Computed values

Within r2SCAN, a freestanding 1.84 nm thick membrane with (111) surface orientation, made of Al (No. 225) (8 atomic layers) (remark: this method missed its lab check on elements' work functions) is found to have a work function Φ of 4.14 eV.
The reaction O-H* + HfCp2Me2 → O-Hf(C5H5)Me2* + CpH (HfCp2Me2 = bis(cyclopentadienyl)dimethylhafnium) at a full inhibitor layer of acetylacetone (enol) (bound by Hacac + OH* → C5H7O2* + H2O; 3.3 per nm²), less one molecule per cell, on non-crystalline HfO2 with 6.7 surface OH groups per square nanometer (1.19 nm² cell) was studied in rev-vdW-DF2//r²SCAN+rVV10 (remark: not checked against measurements; from a constrained structure, not a true saddle; one patch of a glass that a learned potential made), where its transition-state energy referenced to the reactants at infinite separation equals 3.68 eV, its activation energy from the adsorbed state equals 4.21 eV and its TS energy on the inhibited surface relative to that on the uninhibited surface, each at its best site equals 3.45 eV.
Within ωB97M-V//ωB97X-D3(BJ), gaseous Fe(CO)⁺ (cation of: carbonyliron) is found to have a ground-state spin multiplicity (2S + 1) of 4.
The etch step *RhF3 + *F → RhF4(g) (the Rh is an adatom, and takes F from the terrace) on Rh(111) with a terrace F density of 4.0 per nm² (0.99 nm² cell) was studied in rev-vdW-DF2//r²SCAN+rVV10 (remark: not checked against measurements; its electronic state is in doubt; r2SCAN+rVV10's magnetism here may be an artefact; the open-shell product is less sure), where its ΔE_rxn including desorption of the products equals 3.51 eV, its desorption energy of the volatile product equals 3.66 eV and its desorption energy of the gas-phase product from its most stable adsorbed configuration found equals 3.80 eV.
The reaction Al-O + NH3 → Al-NH2 + H-O of one molecule with one Al-O bond in Zr2Al2O7 glass (at one 1.96 Å bond picked as typical, with the attacked Al bonded to 5 O, and the leaving O to 1 Al and 2 Zr at angles of 102° and 139° to the bond) was studied in r²SCAN+rVV10 (remark: barely checked against measurements; a learned potential made the glass; other bonds change too; probably about 0.2 eV too low, to judge by coupled cluster on molecules; the search is unsure in glasses with a metal; the attacked bond doesn't fully break), where its energy of the transition state with respect to the separated reactants (free molecule and glass) equals 2.40 eV and its transition-state energy above the molecule's lowest state beside the bond equals 1.27 eV.
Within HSE06, interstitial oxygen in amorphous indium gallium zinc oxide (In:Ga:Zn = 4:1:1) (mean over 3 sites with 4 In around the defect's anion, Fermi level at the conduction band minimum, against ½O2) (remark: a learned potential made the glass; not checked against measurements, and a related check on crystals missed) is found to have a defect formation energy, q = -2 of -0.32 eV.
Within r²SCAN with semicore states, a Zn atom (bonded to 4 O at 1.87 to 2.17 Å) in amorphous InGaZnO_x (In/Ga/Zn molar ratio 1/3/2) (defect-free, quenched sample 3) (remark: such values missed their lab check; a learned potential made the glass) is found to have a ⁶⁷Zn quadrupole coupling constant (C_Q) of 28.0 MHz.
a Si dangling bond (backed by two Ge and one O) near the interface of HfO2/SiO2 on Si0.75Ge0.25(001) strained to Si (0.4 Å into the Si0.75Ge0.25 from interface 4, the lower (001) face of Si0.75Ge0.25 against SiO2, total charge 0, reaction: Si-H + H2O → Si-OH + H2) was studied in HSE06 (remark: one path at one site in one model; the molecule starts bonded to another atom; more than one step, with one saddle converged; not checked against measurements), where its activation barrier in the forward direction equals 2.43 eV.
Within r2SCAN, a Zn atom (bonded to 4 O; 3.75 Å from the defect) at an O vacancy holding one H (charge -1; as H on metal; the missing O was bonded to 2 In and 1 Ga; nearest metals In at 1.9 Å, Ga at 1.9 Å, In at 2.1 Å, Zn at 3.9 Å and Zn at 3.9 Å) in low-density a-InGaZnO4 (ρ = 5.53 g/cm³) (remark: not checked against measurements; a learned potential made the glass; metals trap two of the electrons, and in HSE06 such forms are almost never as stable as charge +1; without the cell's charged background, about 0.2 eV higher per unit of positive charge; with the core hole its sign may differ) is found to have an initial-state Zn 1s core-level shift (CLS) from the mean Zn binding energy in the defect-free film of 0.11 eV and an initial-state zinc 1s core-electron binding energy minus that of the same atom without the defect of -0.03 eV.
A nearest-neighbor H_i–P_Si pair in beta-Si3N4 (No. 176) (net spin 1 μB at charge -1 and 0 μB at charge -2) was studied in HISS (remark: it has rearranged away from the named sites; one charge is never the lowest (negative U); such values missed their lab check), where its emission linewidth at 0 K for hole capture by the -2 charge state equals 0.67 eV.
The etch step (*Si)2GeCl2 + Cl2(g) → (*Si)GeCl3 + *SiCl (Cl2 breaking the Ge-Si back bond; once the site has reacted with 1 Cl2; Ge in place of the reacting Si atom) on Si(100)-(2×1):Cl with one Cl on each dimer atom (1.18 nm² cell) was studied in transition-state theory on HSE06-D3(BJ)//r²SCAN+rVV10 with a ωB97M-V cluster correction (remark: r2SCAN+rVV10 missed its lab check on barriers; a lower path may exist; includes the strain of a crowded layer), where its common logarithm of the reaction frequency per free site in s⁻¹ at 25 °C, gas supplied at 1 Torr equals -11.2, its common logarithm of the reaction frequency per free site in s⁻¹ at 250 °C, gas supplied at 1 Torr equals -5.5, its common logarithm of the reaction frequency per free site in s⁻¹ at 600 °C, gas supplied at 1 Torr equals -2.3, its log10 of the surface reaction rate constant in s⁻¹ at 25 °C, from the adsorbed state equals -4.0 and its log10 of the surface reaction rate constant in s⁻¹ at 250 °C, from the adsorbed state equals 2.6.
Within r²SCAN+rVV10//rev-vdW-DF2, Ir(MeCp)(chd) adsorbed on Ir(111) (chd: 1,3-cyclohexadiene) (remark: the same calculation in rev-vdW-DF2 missed its lab check on binding energies) is found to have a ΔG of adsorption at 200 °C and a pressure of 10 Pa, harmonic adsorbate model of -0.18 eV, a ΔG of adsorption at 300 °C and a pressure of 10 Pa, harmonic adsorbate model of 0.12 eV and a ΔG of adsorption at 400 °C and a pressure of 10 Pa, harmonic adsorbate model of 0.41 eV.
polar orthorhombic (Pca21) ZrO2 with Gd on 6.25% of the cation sites, Ge on 3.12% of the cation sites and compensating vacancies on 1.56% of the O sites (stress-free, one quasi-random Zr29Gd2GeO63 cell, uniform polarization reversal through the tetragonal structure) was studied in PBEsol (remark: the same calculation in r2SCAN+rVV10 missed its lab check; probably an upper bound; real films switch at far lower fields), where its ideal coercive field from the steepest point of the switching energy profile, forward equals 8.8 MV/cm and its intrinsic Ec from the steepest slope of the path (backward) equals 6.3 MV/cm.
Within HSE06 on r²SCAN+rVV10 geometries, wurtzite AlN with B on 8.33% of the cation sites ((0001) film at +2% biaxial strain, one quasi-random Al44B4N48 cell, lowest unconstrained path found for polarization reversal in 48 formula units) is found to have a theoretical band gap Eg (at the transition state) of 4.94 eV.
The reaction SiH3CH3(g) → SiH2CH3* + H* (dissociative adsorption) at the two atoms of one dimer (bare Si and bare Si) on clean Si(001)-(2×1) with one subsurface Ge atom just below the reaction site (2.36 nm² cell) was studied in transition-state theory on HSE06-D3(BJ)//r²SCAN+rVV10 (remark: r2SCAN+rVV10 missed its lab check on barriers), where its log10 of the surface reaction rate constant in s⁻¹, starting from the adsorbed state, at 800 °C equals 10.6 and its log10 of the surface reaction rate constant in s⁻¹, starting from the adsorbed state, at 1000 °C equals 10.9.
Within r²SCAN+rVV10, rutile TiO2–HfO2 with (110) superlattice ordering (2 and 1 cation planes in turn, stress-free, space group P-1) (remark: not checked against measurements; the rutile cell can't hold a distortion that may lower it) is found to have a ⟨Ti–X⟩ bond length of 1.951 Å, a shortest Ti bond length of 1.826 Å, an effective CN of Ti atoms of 5.3, a Δr_max(Ti) from the ideal site of 0.23 Å, a ⟨Hf–X⟩ bond length of 2.047 Å and a shortest Hf bond length of 2.024 Å.
Within RPBE//r²SCAN+rVV10, the reaction Cd* + 2 F* + Al(CH3)3(g) → Cd vacancy + CdF(CH3)(g) + AlF(CH3)2(g) at a top Cd atom (originally bonded to 7 F) on CdF2(111) slab (1.50 nm² cell) (remark: r2SCAN+rVV10 missed its lab check on which materials etch) is found to have an energy of the overall reaction per atom removed of 0.80 eV.
Within r²SCAN+rVV10, the reaction Si-Si + HF → Si-F + H-Si of one molecule with one Si-Si bond in Si44O66 model of amorphous SiOₓ with x = 1.5 (at one 2.34 Å bond picked as typical, with the attacked Si bonded to 2 O and 2 Si, and the leaving Si to 4 Si at angles of 96°, 97° and 104° to the bond) (remark: the glass is a bond-switching model) is found to have a ZPE correction to the energy of the reactant complex (relative to the isolated molecule and pristine glass) of 0.08 eV and a ZPVE contribution to the reaction energy ΔEr (w.r.t. the gas-phase reactant and guest-free glass) of 0.03 eV.
TiN (No. 225) (in biaxial tension in (110), equal strains in the plane, free along its normal) was studied in r2SCAN (remark: run without spin, though a magnetic state lies lower at the highest stress; past the first instability in r2SCAN), where its volumetric strain under a biaxial strain of 10% equals 15.6 %, its volumetric strain under a biaxial strain of 12% equals 19.2 %, its volumetric strain under a biaxial strain of 14% equals 22.7 %, its volumetric strain under a biaxial strain of 16% equals 26.3 %, its volumetric strain under a biaxial strain of 18% equals 30.0 % and its volumetric strain under a biaxial strain of 20% equals 33.6 %.
the gas-phase reaction Al(tBu)3 → AlH(tBu)2 + Me2C=CH2 was studied in PBE0-D3(BJ) (remark: not checked against measurements), where its heat of reaction at 298 K (ΔH, negative if exothermic) equals 89.3 kJ mol⁻¹ and its reaction entropy at 298 K and 1 bar equals 201 J/(mol K).
P at the Σ7 (321)[-111] symmetric tilt grain boundary in bcc Mo (substituting for Mo, 5.38 solute atoms per nm²) was studied in r2SCAN (remark: the solute changed the boundary's structure), where its shortest P-Mo contact equals 2.39 Å, its minimum P-P internuclear distance equals 2.73 Å, its q_Bader(P solute) equals -0.95 e and its increase in normal expansion over the pure, solute-free grain boundary equals -0.34 Å.
a two-atom system of uncharged Ag and Os in free space (lowest electronic state found) was studied in scalar-relativistic r²SCAN, where its E(next) − E(lowest) for the electron configurations found at R = 1.1 Å equals 0.81 eV, its E(next) − E(lowest) for the electron configurations found at R = 1.2 Å equals 0.58 eV, its E(next) − E(lowest) for the electron configurations found at R = 1.3 Å equals 0.68 eV, its E(next) − E(lowest) for the electron configurations found at R = 1.4 Å equals 0.92 eV, its E(next) − E(lowest) for the electron configurations found at R = 1.5 Å equals 0.92 eV and its E(next) − E(lowest) for the electron configurations found at R = 1.6 Å equals 0.39 eV.
The ligand transfer O* + Hacac → O-H* + acac*, which hands acac to a top Ti atom (originally bonded to 5 O) on bare anatase TiO2(101) surface (1.55 nm² cell) was studied in HSE06-D3(BJ)//r²SCAN+rVV10 (remark: not checked against measurements; a lower path may exist), where its activation barrier relative to the adsorbed state equals 0.50 eV, its energy of the TS referenced to the separated reactants equals -0.84 eV, its Ea,rev equals 0.65 eV and its effective activation energy Ea,eff (largest uphill climb from any state to a later one) equals 0.50 eV.
polar orthorhombic Hf0.75Zr0.25O2 (space group 29) with cation-site La at 12.5% and compensating O vacancies on 3.12% of the O sublattice (stress-free, one quasi-random Hf21Zr7La4O62 cell, single domain, axis 1 the long one and 3 along the polarization as counted from fluorite) was studied in HSE06 (remark: not checked against measurements; the polar phase is strongly distorted), where its e31 equals -1.41 C/m2, its e32 equals -1.37 C/m2, its e15 equals -0.06 C/m2 and its e24 equals 0.43 C/m2.